Calculated properties

Q: What does WC give for Mn4HgSeTe4 (I-4) (remark: not the ground state)?
A: The largest spin moment on one atom is 4.758 μB.